{"compound": "CaAu4Cd2 intermetallic", "space_group": "I4/mmm", "method": "HSE06", "electronic DOS in a window of about ±0.4 eV centered on the Fermi energy [states/eV per atom]": 0.276}
{"compound": "Au8Ag3Ga2 intermetallic", "space_group": "Cmmm", "system": "Au_i^× center, 26 atoms/cell", "method": "r2SCAN", "maximum atomic displacement in the host lattice [angstrom]": 0.163}
{"compound": "ordered Hf0.75Ti0.25Se2", "space_group": "P2/m", "system": "As_Se center (site 3 of 4), dopant: As, 4.17%", "method": "r2SCAN+D3(BJ)", "a [angstrom]": 8.851, "cell parameter along the b axis [angstrom]": 3.697, "c [angstrom]": 8.853, "mean dopant–neighbour distance over the 3 closest atoms [angstrom]": 2.629, "atomic volume change ΔΩ/Ω0 [%]": -1.295}
{"compound": "YNi2Ga intermetallic", "space_group": "P63/mmc", "system": "(10-10) facet, film thickness 10.6 Å", "method": "PBEsol", "remark": "doubtful", "electronic DOS in a window of about ±0.2 eV centered on the Fermi energy [states/eV per atom]": 0.724}
{"compound": "Hg2ZnO3 (mercury zinc oxide)", "space_group": "Cmc21", "method": "PBEsol", "Hill shear modulus [GPa]": 10.68, "Young's modulus E in the Hill approximation [GPa]": 31.00, "Poisson's ratio (Voigt–Reuss–Hill average)": 0.451, "longitudinal sound speed in the polycrystalline material [km/s]": 3.581, "shear sound speed (polycrystalline) [km/s]": 1.069, "Debye temperature ΘD from the average sound velocity [K]": 146.3}
{"compound": "MgTa2O6", "space_group": "P42/mnm", "system": "Sb substituting for Ta, 1 in 8", "method": "LDA", "remark": "doubtful: it includes the strain energy of another functional's geometry", "energy of substitution [eV]": 4.98}
{"compound": "HfMoO4", "space_group": "I41/amd", "method": "r2SCAN", "total magnetic moment per atom [μB per atom]": 0.33}
{"compound": "Mg2CdZn2Se5", "space_group": "Imm2", "system": "(100) surface, 8.2 Å film", "method": "LDA", "calculated Eg^dir [eV]": 1.931}